Computed values

crystal & symmetry & functional & result \\
\hline
Se$_2$O$_5$ & P2$_1$/c & r²SCAN with spin–orbit coupling & magnitude of the valence-band spin splitting 0.00 meV; VB spin-splitting coefficient α 0.00 eV Å; magnitude of the conduction-band spin splitting 0.00 meV; spin-splitting coefficient α for conduction electrons 0.00 eV Å \\
In$_4$GeSe$_4$ & Pa$\bar{3}$ & r²SCAN with spin–orbit coupling & magnitude of the valence-band spin splitting 0.00 meV; VB spin-splitting coefficient α 0.00 eV Å; magnitude of the conduction-band spin splitting 0.00 meV; spin-splitting coefficient α for conduction electrons 0.00 eV Å \\
IrRh$_3$Na$_4$S$_8$ & R$\bar{3}$m & r²SCAN with spin–orbit coupling & magnitude of the valence-band spin splitting 0.00 meV; VB spin-splitting coefficient α 0.00 eV Å; magnitude of the conduction-band spin splitting 0.00 meV; spin-splitting coefficient α for conduction electrons 0.00 eV Å \\
TlRbSe$_2$ & I4/mcm & r²SCAN with spin–orbit coupling & magnitude of the valence-band spin splitting 0.00 meV; VB spin-splitting coefficient α 0.00 eV Å; magnitude of the conduction-band spin splitting 0.00 meV; spin-splitting coefficient α for conduction electrons 0.00 eV Å \\
Ba2BiNbO6 & C2/m & r²SCAN with spin–orbit coupling & magnitude of the valence-band spin splitting 0.00 meV; VB spin-splitting coefficient α 0.00 eV Å; magnitude of the conduction-band spin splitting 0.00 meV; spin-splitting coefficient α for conduction electrons 0.00 eV Å \\
RbGeI$_3$ & P2$_1$2$_1$2$_1$ & r²SCAN with spin–orbit coupling & magnitude of the valence-band spin splitting 14 meV; magnitude of the conduction-band spin splitting 11 meV \\
CuSrKBr$_4$ & P2$_1$/m & r²SCAN with spin–orbit coupling & magnitude of the valence-band spin splitting 0.00 meV; VB spin-splitting coefficient α 0.00 eV Å; magnitude of the conduction-band spin splitting 0.00 meV; spin-splitting coefficient α for conduction electrons 0.00 eV Å \\
Tl2Cd2TeO6 & C2/m & r²SCAN with spin–orbit coupling & magnitude of the valence-band spin splitting 0.00 meV; VB spin-splitting coefficient α 0.00 eV Å; magnitude of the conduction-band spin splitting 0.00 meV; spin-splitting coefficient α for conduction electrons 0.00 eV Å \\
MgNaPO$_4$ & Pnma & r²SCAN with spin–orbit coupling & magnitude of the valence-band spin splitting 0.00 meV; VB spin-splitting coefficient α 0.00 eV Å; magnitude of the conduction-band spin splitting 0.00 meV; spin-splitting coefficient α for conduction electrons 0.00 eV Å \\
Rb2SrCaF6 & P21/c & r²SCAN with spin–orbit coupling & magnitude of the valence-band spin splitting 0.00 meV; VB spin-splitting coefficient α 0.00 eV Å; magnitude of the conduction-band spin splitting 0.00 meV; spin-splitting coefficient α for conduction electrons 0.00 eV Å \\
CsAlH & R-3m & r²SCAN with spin–orbit coupling & magnitude of the valence-band spin splitting 0.00 meV; VB spin-splitting coefficient α 0.00 eV Å; magnitude of the conduction-band spin splitting 0.00 meV; spin-splitting coefficient α for conduction electrons 0.00 eV Å \\
Li$_3$NaSiO$_4$ & I4$_1$/a & r²SCAN with spin–orbit coupling & magnitude of the valence-band spin splitting 0.00 meV; VB spin-splitting coefficient α 0.00 eV Å; magnitude of the conduction-band spin splitting 0.00 meV; spin-splitting coefficient α for conduction electrons 0.00 eV Å \\